Calculated properties

Within r2SCAN+U, layered LiCrO2 in R-3m is found to have a formation energy of -2.4 eV/atom.

Within r2SCAN0, NaYCl4 in P2/c is found to have a formation energy of -2.5 eV/atom.